First-principles data

diamond-cubic Ge (Fd-3m) / PET-OMAD-S (machine-learned potential) / HV (empirical estimate): 5.956 GPa / polycrystalline longitudinal sound velocity: 4.681 km/s / S-wave velocity of the polycrystalline material: 2.731 km/s / Debye characteristic temperature from elastic data: 318.0 K; vs measured: Knoop hardness = 800 kgf/mm² (diamond, 298 K), longitudinal speed of sound = 5.41 km/s, transverse speed of sound = 3.18 km/s (298 K, quasi-isotropic), Debye temperature = 360 K (diamond type)